First-principles data

r2SCAN predicts that hexagonal YNbN2 in P6_3/mmc has a rms displacement along one axis at 298 K (Y) of 0.052 Å, a rms displacement along one axis at 298 K (Nb) of 0.045 Å and a rms displacement along one axis at 298 K (N) of 0.059 Å. r²SCAN+U predicts that orthorhombic MgMnO3 in Pnma has a rms displacement along one axis at 298 K (Mg) of 0.080 Å, a rms displacement along one axis at 298 K (Mn) of 0.050 Å and a rms displacement along one axis at 298 K (O) of 0.070 Å. r2SCAN gives monoclinic Ca2Ge3O8 in C2/m a rms displacement along one axis at 298 K (Ca) of 0.073 Å, a rms displacement along one axis at 298 K (Ge) of 0.061 Å and a rms displacement along one axis at 298 K (O) of 0.074 Å. r2SCAN predicts that orthorhombic LaPdGe2 in Cmcm has a rms displacement along one axis at 298 K (La) of 0.084 Å, a rms displacement along one axis at 298 K (Pd) of 0.090 Å and a rms displacement along one axis at 298 K (Ge) of 0.094 Å. r²SCAN+rVV10 predicts that AgMg2InSe4 in I-42m has a rms displacement along one axis at 298 K (Ag) of 0.179 Å, a rms displacement along one axis at 298 K (Mg) of 0.134 Å, a rms displacement along one axis at 298 K (In) of 0.125 Å and a rms displacement along one axis at 298 K (Se) of 0.126 Å. r2SCAN predicts that ZrTiN in Pmmn has a rms displacement along one axis at 298 K (Zr) of 0.070 Å, a rms displacement along one axis at 298 K (Ti) of 0.060 Å and a rms displacement along one axis at 298 K (N) of 0.065 Å. r²SCAN+rVV10 predicts that cubic MgCd7Te8 in F-43m has a rms displacement along one axis at 298 K (Mg) of 0.150 Å, a rms displacement along one axis at 298 K (Cd) of 0.160 Å and a rms displacement along one axis at 298 K (Te) of 0.139 Å. r²SCAN+U predicts that trigonal AgNiInF6 in P-31c has a rms displacement along one axis at 298 K (Ag) of 0.129 Å, a rms displacement along one axis at 298 K (Ni) of 0.114 Å, a rms displacement along one axis at 298 K (In) of 0.116 Å and a rms displacement along one axis at 298 K (F) of 0.144 Å. r2SCAN gives trigonal MgZnS2 in P3m1 a rms displacement along one axis at 298 K (Mg) of 0.109 Å, a rms displacement along one axis at 298 K (Zn) of 0.109 Å and a rms displacement along one axis at 298 K (S) of 0.099 Å. r2SCAN gives rhombohedral Y6IrO12 in R-3 a rms displacement along one axis at 298 K (Y) of 0.066 Å, a rms displacement along one axis at 298 K (Ir) of 0.053 Å and a rms displacement along one axis at 298 K (O) of 0.079 Å. r²SCAN+U gives MnSO3 in R-3 a rms displacement along one axis at 298 K (Mn) of 0.096 Å, a rms displacement along one axis at 298 K (S) of 0.087 Å and a rms displacement along one axis at 298 K (O) of 0.107 Å. r2SCAN predicts that hexagonal YCuSi in P6_3/mmc has a rms displacement along one axis at 298 K (Y) of 0.078 Å, a rms displacement along one axis at 298 K (Cu) of 0.088 Å and a rms displacement along one axis at 298 K (Si) of 0.080 Å.